Computed values

When the reaction O-SiHCl2* + O3 → O-SiCl2(OOOH)* (oxidant's insertion; following O-H* + SiHCl3 → O-SiHCl2* + HCl; the grafted Si is bonded to one O of the surface) on α-cristobalite SiO2(101) surface with a single-silanol density of 4.9 nm⁻² (1.63 nm² cell) is calculated with r²SCAN+rVV10, the ZPE correction to the activation barrier, relative to the adsorbed state is -0.08 eV, the zero-point energy correction to the transition-state energy relative to the separated reactants is -0.05 eV, the zero-point vibrational contribution to ΔE_ads in the pre-reaction state is 0.03 eV and the ZPE contribution to the overall reaction energy, from the separated reactants to the product is 0.17 eV.
We ran r²SCAN+rVV10 on the etch step (*GeH)(*Si)2Si(OH) + HF(g) → (*GeH)(*Si)2SiF + H2O(g) (HF replacing OH) on (100)-oriented Si0.5Ge0.5 with every surface dimer passivated as Si–OH and Ge–H, on alternate sides of the dimer row (at the Si that starts bonded to O at 1.66, Si at 2.35, Si at 2.36 and Ge at 2.47 Å, whose 1.66 Å bond breaks, 1.22 nm² cell) (remark: one random arrangement of the alloy) and found that its zero-point energy correction to the barrier relative to the adsorbed reactant is -0.01 eV, its ZPE correction to the transition-state energy relative to the separated reactants is 0.07 eV, its vibrational zero-point correction to ΔE_ads of the unreacted molecule is 0.08 eV and its zero-point contribution to ΔE_rxn from separated reactants to separated products is 0.02 eV.
When the etch step *AlF2 + HF(g) → *AlF2-F + H (on 1 O), where F is shared with Al (HF splitting its H-F bond; once the site has reacted with 2 HF) on bare amorphous Al2O3 (at a site with one Al that starts bonded to F at 1.67, F at 1.75, O at 1.87, O at 1.89 and O at 1.94 Å, 1.11 nm² cell) is calculated with r²SCAN+rVV10 (remark: one patch of a glass that a learned potential made; the molecule first splits at other atoms; the saddle covers only a later part of the step), the zero-point correction to the activation barrier (from an intermediate) is -0.04 eV and the ZPE correction to the transition-state energy relative to the separated reactants is 0.06 eV.
We ran r²SCAN+rVV10 on the etch step F(g) → F (on its neighbour Si), with the surface's Si-Si (the named bond) parted (the first reaction of F• near the Si-Si dimer bond of (*Si)2(*SiCl)SiCl) on Si(100)-(2×1), with one Cl on each dimer atom (1.18 nm² cell) (remark: its electronic state is in doubt; the etchant has already bound at the start; the saddle may be that of another motion) and found that its ZPE(TS) − ZPE(IS), with IS the start of the reaction path is -0.03 eV and its zero-point energy correction to the transition-state energy, relative to the separated reactants is 0.02 eV.